Calculated properties

We ran rev-vdW-DF2 on an ordered monolayer of the thiol C6H5F9S (R-SH → RS* + ½ H2, R = 1H,1H,2H,2H-perfluorohexyl) on uncoated NiAl(110) substrate (2.47 molecules/nm², 2 per cell) (remark: this kind of calculation missed its lab check; such changes were mostly too negative) and found that its work function shift relative to the uncoated surface is -0.09 eV.
When CHOH adsorbed on Ru(10-15) precovered with 2.4 Me-amd per nm² (1.69 nm² cell, Me-amd: N,N'-dimethylacetamidinate) is calculated with optB88-vdW//rev-vdW-DF2 (remark: the same calculation in rev-vdW-DF2 missed its lab check on clean surfaces; the clean surface's cell may differ in width), the ΔΔE_ads vs. clean surface (positive = weaker binding) is 0.16 eV.
When an O atom (bonded to 4 In; 2.83 Å from the defect) at interstitial H (charge -1; as H on metal; nearest metals In at 1.9 Å, In at 2.0 Å, In at 2.9 Å, In at 3.1 Å and In at 3.3 Å) in indium zinc oxide (amorphous, 5 In per 1 Zn) is calculated with r²SCAN (remark: not checked against measurements; a learned potential made the glass; usually not the lowest form at this charge; includes a lasting rearrangement of the glass; without the cell's charged background, about 0.2 eV higher per unit of positive charge; with the core hole its sign may differ), the initial-state O 1s core-level shift (CLS) from the mean O binding energy in the defect-free film is 0.53 eV and the initial-state ΔBE(O 1s) vs. the same atom without the defect is 0.34 eV.
When a Ga atom (bonded to 4 O; 3.47 Å from the defect) at interstitial H (charge +1; as a hydroxyl; nearest metals Ga at 2.4 Å, Zn at 2.5 Å, In at 2.6 Å, In at 2.8 Å and Zn at 3.4 Å) in amorphous mixed oxide of indium, gallium and zinc in the atomic proportions 1:4:1 is calculated with HSE06 on r²SCAN geometries (remark: such values missed their lab check; a learned potential made the glass), the NQCC C_Q for Ga-71 is 19.2 MHz.
When a surface Ga atom (bonded to 3 N, and to Cl of the adsorbate; 1.9 Å below the adsorbate-free surface's top heavy atom) beside reacted SiMe3Cl (split into C3H10OSi (with OH from the slab, with no bond to the surface) and Cl (on Ga)) on GaN(0001) with OH (θ = 3/4) and H2O (θ = 1/4) coadsorbed on separate top-layer Ga atoms (surface coverage 0.95 nm⁻²) is calculated with HSE06 ΔSCF on r²SCAN+rVV10 geometries (remark: its lab check passed, but had no case like this; the slab has an unscreened polarization field; the surface is metastable, as it has a lower form; the slab's own field lowers the top's lines by roughly 0.2 eV against the substrate's; other products may be lower), the Ga 2p3/2 core-level shift with respect to the substrate line is 0.11 eV.
When the reaction Rh(cod)(Cp)* → Rh(cod)* + (Cp)* on Rh(211) (cod: 1,5-cyclooctadiene) is calculated with harmonic transition-state theory on optB88-vdW//rev-vdW-DF2 (remark: the same calculation in rev-vdW-DF2 missed its lab check on barriers; an adsorbate's ring lies on the surface, and has nearly left its metal), the log10 k_fwd (s⁻¹) at 200 °C is 11.5, the log10 k_fwd (s⁻¹) at 300 °C is 11.8 and the log10 k_fwd (s⁻¹) at 400 °C is 12.0.
We ran r²SCAN on HSE06 geometries on a pair made of an Al-for-Ti substitution and a Mg-for-Ti substitution in rutile TiO2 [#136] (charge 0, spin 1/2, about C1 symmetry, nucleus: O with 1 O at 1.33 Å, 1 Al at 2.04 Å and 1 Ti at 2.23 Å, with the most spin) (remark: a lower, rearranged state exists; in a test radical the isotropic part was over 25% off the all-electron value) and found that its isotropic hyperfine interaction with the oxygen-17 nucleus is -61.3 MHz and its anisotropic ¹⁷O hyperfine coupling constant b (A∥ = a + 2b) is -78.7 MHz.
We ran r²SCAN with half a core hole on an O atom (neighbours Zn at 1.90 Å (which has 4 O), Zn at 2.01 Å (5 O), In at 2.10 Å (5 O)) in indium zinc oxide (amorphous, 1 In per 2 Zn) (pristine, quenched model 1, 1 eV broadening, energies calibrated against the measured ZnO peak) (remark: not checked against measurements; a learned potential made the glass) and found that its O K-edge σ_abs at peak 1 of 4 is 0.99 Mb, its maximum cross-section σ_max of O K-edge absorption peak 2 of 4 is 0.70 Mb, its oxygen K-edge X-ray absorption cross section at peak 3 of 4 is 0.77 Mb and its absolute height of the 4th of 4 oxygen K-edge XAS peaks is 0.64 Mb.
When a pair made of a H interstitial defect and a H interstitial defect in theta-Al2O3 (charge +1, spin 1/2, about C1 symmetry, nucleus: O with 4 Al at 1.82 to 2.00 Å, 2.25 Å from the atom with the most spin) is calculated with HSE06 (remark: this charge is never the stable one), the isotropic hyperfine interaction with the oxygen-17 nucleus is -22.8 MHz, the anisotropic ¹⁷O hyperfine coupling constant b (A∥ = a + 2b) is -5.18 MHz, the ¹⁷O quadrupole coupling constant is -0.88 MHz, the EFG asymmetry (Vxx − Vyy)/Vzz is 0.30, the net spin within the atom's Voronoi cell is 0.029 electrons and the l = 0 projected spin population in the atom's PAW sphere is 0.003 electrons.
When Hf0.5Zr0.5O2:Lu (Pca2₁, 6.25% cation-site substitution, 1.56% of O sites vacant for charge balance) (coherent with the (001) plane of the polar phase at 0% biaxial strain, in its own most stable orientation, one SQS supercell (Hf15Zr15Lu2O63)) is calculated with r²SCAN+rVV10, the effective coordination number of O is 3.4 and the mean bond distance of O to its bonded neighbours is 2.139 Å.
We ran r²SCAN on Sc migration by the vacancy mechanism in RuTi [Pm-3m] (starting from Sc on Ru's site and a vacancy of Ru, whose lowest pair has Sc moved to Ti's site, rich limits set by the pure elements or spontaneous vacancies, ignoring other compounds) (remark: this method missed its lab check; a structure wasn't relaxed in its final electronic state; may not be converged with the cell's size; an upper bound; diffusion in real samples may be far faster) and found that its activation energy of diffusion with equilibrium vacancies, Ru-rich is 6.61 eV and its activation energy of diffusion with equilibrium vacancies, Ti-rich is 4.92 eV.
We ran harmonic transition-state theory on r²SCAN+rVV10//rev-vdW-DF2 on the reaction TaHCp2(NH)* → TaCp2(NH)* + H* on N-terminated ε-TaN(10-11) (remark: the same calculation in rev-vdW-DF2 missed its lab check on barriers) and found that its log10 k_fwd (s⁻¹) at 200 °C is 12.0, its log10 k_fwd (s⁻¹) at 300 °C is 12.2, its log10 k_fwd (s⁻¹) at 400 °C is 12.4 and its log10 of the reverse rate coefficient in s⁻¹ per surface site at 300 °C, for unit coverages of the reacting species is 7.5.
We ran PBEsol on HSE06 geometries on a pair made of a Ti-for-Si substitution and a F interstitial defect in 4H-SiC (4H polytype, charge 0, spin 1/2, on the quasi-cubic site of Si, about Cs symmetry, nucleus: Ti with 1 F at 1.87 Å, 4 C at 1.99 to 2.20 Å and 3 Si at 2.53 to 2.58 Å, part of the defect and with the most spin) (remark: this charge is never the stable one) and found that its net spin within the atom's Voronoi cell is 0.458 electrons.
We ran HSE06 on r²SCAN+rVV10 geometries on GaS multilayer (N = 4) with stacking sequence (AbbA)(BaaB)(AbbA)(BaaB) (atomic planes listed from the bottom, A/B/C for anions and a/b/c for cations) (remark: not checked against measurements) and found that its VBM at Γ relative to the vacuum level above is -6.283 eV, its layer 1 character of the valence-band maximum (bottom layer = 1) is 13 %, its layer 2 character of the valence-band maximum (bottom layer = 1) is 37 %, its layer 3 character of the valence-band maximum (bottom layer = 1) is 37 %, its layer 4 character of the valence-band maximum (bottom layer = 1) is 13 % and its M-point conduction-band minimum (CBM) measured from the upper-surface vacuum level is -3.753 eV.
When a pair made of a F-for-O substitution and a Si-for-La substitution in A-type La2O3 (charge +1, spin 1/2, on the O site with 6 La at a mean 2.73 Å, about C1 symmetry, nucleus: La with 7 O at 2.40 to 2.86 Å, 3.8 Å from the atom with the most spin) is calculated with HSE06 (remark: hardly checked against measurements for such a metal; this charge is never the stable one; the cell is far too small for this state; the orbital term is left out, and may be large; the isotropic part lacks core polarization), the smallest-magnitude principal value of the ¹³⁹La hyperfine tensor is 23.0 MHz, the ¹³⁹La A-tensor principal component (intermediate in magnitude) is 24.4 MHz and the largest-magnitude principal value of the HFC tensor A(¹³⁹La) is 55.5 MHz.
We ran RPBE on r²SCAN geometries on one impact of a neutral 25 eV Kr atom on Si(100)-2×1 fully covered by Br-Si-Si-Br dimers (incidence normal to the surface, impact site 0.1 Å from the uppermost Si atom, passing 0.77 Å from Br sitting 2.1 Å above the top and 0.10 Å from Si sitting at the top, target at 0 K) (remark: not checked against measurements; one trajectory, not a mean) and found that its post-impact energy of the relaxed slab and all species leaving it, kinetic energy excluded, with respect to the original slab and the isolated projectile is 5.52 eV.
When interstitial W in zinc-blende BP [F-43m] (neutral) is calculated with r²SCAN + T-matrix and Boltzmann transport (remark: this method missed its lab check; rough, as a distortion around the defect is nearly unstable; its structure depends on the supercell's size), the lattice thermal conductivity (LTC) with 1 × 10^17 defects/cm^3 at T = 300 K is 460 W/m·K, the lattice component of the thermal conductivity at 300 K with 1 × 10¹⁸ defects per cm³ is 387 W/m·K, the κ_lat(300 K) at a defect concentration of 1×10¹⁹ cm⁻³ is 212 W/m·K and the kph (300 K, defect conc. 1e20 cm⁻³) is 64.5 W/m·K.
We ran ωB97X-D3(BJ) on the gas-phase abstraction Rh(Me-amd)(CO)2 + O → Rh(CH3NC(CH3)NCH2)(CO)2 + OH (Me-amd: N,N'-dimethylacetamidinate) and found that its ΔSr(T = 298 K, P = 1 bar) is 16.1 J/(mol K) and its ΔZPE of reaction is -10.5 kJ mol⁻¹.
We ran RPBE//rev-vdW-DF2 on adsorbed AlCl3 on an Al3Sc(111) surface terminated by aluminum and scandium and already carrying 2.5 acetylacetonate ligands per square nanometer (2.03 nm² cell, acac: acetylacetonate) (remark: the same calculation in rev-vdW-DF2 missed its lab check on clean surfaces; the layer rearranges into a higher form than its reference, and a lower one may exist; the clean surface's cell may differ in width) and found that its ΔΔE_ads vs. clean surface (positive = weaker binding) is 0.31 eV.
When a shorted capacitor of wurtzite Al0.67Sc0.33N (0001) between Mo(110) electrodes (8 cation planes thick, ordered alloy with zigzag chains of the rarer cation, bcc Mo strained to fit the film, single domain, with Ga in place of all the outermost cations at its top interface, polarized toward the top interface, at the interface that the polarization points toward) is calculated with r²SCAN+rVV10 (remark: not checked against measurements), the areal density of contacts between nitrogen in the film and molybdenum in the electrode is 1.2 per nm², the min. contact length (film N to electrode Mo) is 2.44 Å, the avg. contact length, film N to electrode Mo is 2.44 Å, the areal density of contacts between gallium in the film and molybdenum in the electrode is 24.1 per nm², the min. contact length (film Ga to electrode Mo) is 2.64 Å and the avg. contact length, film Ga to electrode Mo is 2.86 Å.
We ran PBE0-D3(BJ) on r²SCAN+rVV10 geometries on the reaction In-O + HBr → In-Br + H-O of one molecule with one In-O bond in amorphous InGaZnO4 network (site picked for a low product: 2.07 Å bond, attacked In coordinated by 6 O, leaving O coordinated by 1 Ga and 2 In at 98°, 159° to the bond) (remark: the same calculation in r2SCAN+rVV10 missed its lab check on reaction energies; a learned potential made the glass; other bonds change too; the search is unsure in glasses with a metal; the molecule falls apart with no barrier) and found that its energy change on reaction, starting from the free gas and the gas-free glass (negative when favoured) is -0.40 eV.
We ran optB88-vdW//rev-vdW-DF2 on the reaction 2 MoF5(g) + 10/3 (CH3)2NNH2(g) → Mo2N(s) + 10/3 CH3NCH2(g) + 7/6 N2(g) + 10 HF(g) (remark: this method missed its lab check, putting depositions too far uphill) and found that its E_elec(products) − E_elec(reactants) is 2.42 eV, its reaction free energy ΔG(T = 200 °C, pi = 1 bar for each gas) is -4.27 eV, its reaction free energy ΔG(T = 300 °C, pi = 1 bar for each gas) is -5.51 eV and its reaction free energy ΔG(T = 400 °C, pi = 1 bar for each gas) is -6.77 eV.
We ran DD-PBE0 on r²SCAN geometries on an interstitial Zr atom in amorphous hydrogenated silicon carbonitride, a-SiCN:H, containing 39 at.% H (averaged over the lowest-energy site in each cell) (remark: not checked against measurements; the glass is a bond-switching model) and found that its (2+/3+) thermodynamic transition level above the valence band edge is 0.75 eV, its (+/2+) thermodynamic transition level above the valence band edge is 1.85 eV and its (0/+) thermodynamic transition level above the valence band edge is 2.46 eV.
We ran harmonic transition-state theory on rev-vdW-DF2 on the reaction TiCpCl3* → TiCpCl2* + Cl* on Al-terminated γ-TiAl(110) precovered with 7.3 CH3 per nm² (slab area 1.37 × 10⁻¹⁴ cm² per cell) (remark: this method missed its lab check on clean surfaces' barriers; the surface itself rearranges; the layer rearranges into a lower form than its reference; counts from the reactant's rearranged layer; may be too fast, as any rise to the separated fragments isn't counted) and found that its log10 k_fwd (s⁻¹) at 200 °C is -0.3, its log10 k_fwd (s⁻¹) at 300 °C is 1.8 and its log10 k_fwd (s⁻¹) at 400 °C is 3.3.
When the reaction O(surface) + H2S(g) → S(surface) + H2O(g) on initially bare α-MoO3(010), after replacing 3.1 O per nm² by S (1.29 nm² cell) is calculated with rev-vdW-DF2//r²SCAN+rVV10 (remark: not checked against measurements; the slab may be too thin), the mean ΔE_rxn from zero up to this coverage is -0.15 eV and the coverage-averaged reaction energy, 1.5 nm⁻² → this coverage is -0.15 eV.
We ran RPBE//rev-vdW-DF2 on the reaction NiCp(NO)(g) + 5/2 H2(g) → Ni(s) + 5/2 C2H4(g) + NO(g) (remark: this method missed its lab check, putting depositions too far uphill) and found that its E_elec(products) − E_elec(reactants) is 0.56 eV, its reaction free energy ΔG(T = 200 °C, pi = 1 bar for each gas) is 0.42 eV, its reaction free energy ΔG(T = 300 °C, pi = 1 bar for each gas) is 0.32 eV and its reaction free energy ΔG(T = 400 °C, pi = 1 bar for each gas) is 0.24 eV.
When an Ag-for-Pb substitution in rock-salt PbSe (best-case growth conditions for incorporation, μ_Ag = -0.16 eV and μ_Pb = -1.29 eV with the elemental standard states as zero) is calculated with r²SCAN+rVV10 with HSE06 band edges + a hydrogenic model with r²SCAN's band mass (remark: not checked against measurements), the formation energy (charge 0, Fermi level at VBM) is 0.40 eV.
We ran r²SCAN on an O atom (bonded to 2 In and 2 Zn; 3.34 Å from the defect) at interstitial H (charge +1; as a hydroxyl; nearest metals Zn at 2.4 Å, In at 2.5 Å, Zn at 2.5 Å, In at 2.6 Å and Zn at 3.0 Å) in indium zinc oxide (amorphous, 1 In per 3 Zn) (remark: such values missed their lab check; a learned potential made the glass) and found that its nuclear quadrupole coupling constant C_Q of ¹⁷O is 1.23 MHz and its electric-field-gradient (EFG) asymmetry η is 0.72.
When F out-diffusion at the Si/Ti-terminated Ti5Si3(0001) surface (2.1 F atoms/nm², from the lowest-energy site at a depth of 2.15–4.3 Å to the lowest-energy site within 2.15 Å below the surface) is calculated with rev-vdW-DF2 + harmonic transition-state theory (remark: not checked against measurements), the log₁₀ rate constant (s⁻¹) at 200 °C is -8.2, the log₁₀ rate constant (s⁻¹) at 300 °C is -4.6 and the log₁₀ rate constant (s⁻¹) at 400 °C is -2.0.
We ran r²SCAN on r²SCAN+rVV10 geometries on a surface C atom (bonded to H and 3 C; 0.1 Å above the adsorbate-free surface's top heavy atom) beside reacted acetylacetone (enol) (split into C5H7O2 (on C) and H (on C)) on bare (100) face of diamond, reconstructed 2×1 with symmetric dimers (surface coverage 0.99 nm⁻²) (remark: other products may be lower) and found that its Bader effective charge of carbon in the ground state is -0.02 e and its Bader charge of C with the core hole (hole charge included) is -0.99 e.
When the band of the Si-O stretch of O bonded to Mo and Si (the lower in wavenumber of 2 such; one mode per cell) at the reacting site before the step O-H* + (O)2MoCl3* → (O)3MoCl2* + HCl (earlier: MoCl5 binds at O-H and loses Cl as HCl, then the grafted group loses Cl as HCl to another O-H) on a-SiO2 surface at a coverage of 4.1 OH/nm² (computational cell 1.5 nm² in area) is calculated with rev-vdW-DF2 (remark: one small patch, and a learned potential made the glass), the mean internuclear distance r of the bonds taking part in the stretch is 1.664 Å.
We ran r²SCAN+rVV10 on tetragonal (P42/nmc) Hf0.5Zr0.5O2 with K on 6.25% of the cation sites and compensating vacancies on 4.69% of the O sites (stress-free, one quasi-random Hf15Zr15K2O61 cell) (remark: not checked against measurements; the tetragonal cell is distorted, and is tetragonal only on average) and found that its pseudocubic short-axis length is 5.112 Å, its bpc (apc ≤ bpc ≤ cpc) is 5.117 Å and its long-axis lattice parameter of the pseudocubic cell is 5.157 Å.